{"compound": "Ag24PdS7Br8(1-11) surface", "space_group": "P-1, #2", "method": "r²SCAN", "surface energy [J/m2]": 0.1}
{"compound": "Li4Hg2Al2SiS9(001) surface", "space_group": "C2, #5", "method": "r²SCAN", "surface energy [J/m2]": 0.4}
{"compound": "Mg2CuZn3(02-21) surface", "space_group": "R-3m, #166", "method": "r²SCAN", "surface energy [J/m2]": 1.2}
{"compound": "Ir2SnTe(111) surface", "space_group": "Pmmn, #59", "method": "r²SCAN", "surface energy [J/m2]": 0.8}